Computed values

Compound, Symmetry, Functional, Calculated smallest direct gap [eV]
PbS2O5, P21/c, hybrid DFT (HSE06), 5.153